Computed values

## CrInF6 (R-3)
HSE06 results
largest atomic spin magnetic moment: 2.858 μB

## Sb2O2Te (I4/mmm)
PBEsol results
elastic constant C33: 98.86 GPa
elastic constant C44: 22.20 GPa
Hill-averaged Poisson ratio: 0.326
polycrystalline longitudinal elastic wave velocity v_l: 4.181 km s⁻¹
transverse sound velocity v_t of the polycrystalline aggregate: 2.123 km s⁻¹
Debye characteristic temperature from elastic data: 269.0 K

## Ge2SnSiO8 (Pmmm), uniaxial strain ∥ [001]: -1%
GLLB-SC results
calculated band gap: 3.73 eV

## AlRhMo2 (P4/mmm)
r²SCAN results
elastic constant C13: 186.0 GPa
elastic constant C33: 281.8 GPa
elastic constant C44: 155.1 GPa
Hill-averaged Poisson ratio: 0.310
polycrystalline longitudinal elastic wave velocity v_l: 6.341 km s⁻¹
transverse sound velocity v_t of the polycrystalline aggregate: 3.326 km s⁻¹

## AlGeTe3 (P21/m)
BEEF-vdW results
density of states within about 0.2 eV of the Fermi energy: 0.374 states/eV per atom

## SnF3Br (Pmmn)
r2SCANh results
calculated band gap: 3.39 eV

## BaMoV2O8 (P-3m1)
CHGNet 0.3.0 (machine-learned potential) results
G_Hill: 10.13 GPa
modulus of elasticity (Hill average): 28.24 GPa
elastic constant C11: 69.86 GPa
elastic constant C12: 51.04 GPa
elastic constant C13: 28.77 GPa
elastic constant C33: 54.52 GPa

## C2H8MgN2O4Te2 (P2_1/c), at 8 GPa
rVV10 results
remark: doubtful
m_h* (harmonic average over directions): 0.908 m₀

## CoPdPtFe (I-4m2)
SOGGA results
atomic volume: 12.9 Å3/atom

## IrMn5 (P4/mmm)
RPA@PBEsol results
remark: doubtful: it includes the strain energy of another functional's geometry
ΔH_f: 0.02 eV atom⁻¹

## Co5Ni4 (I4/mmm)
EAM (force field) results
G_Hill: 77.46 GPa
modulus of elasticity (Hill average): 204.1 GPa
elastic constant C11: 299.3 GPa
elastic constant C12: 122.8 GPa
elastic constant C13: 138.1 GPa
elastic constant C33: 283.7 GPa

## Ni2In-type barium fluoride, at 16 GPa
HSE06 results
calculated band gap: 7.82 eV
experimental value: BaF2 (Fm-3m) at ambient pressure: band gap = 10.59 eV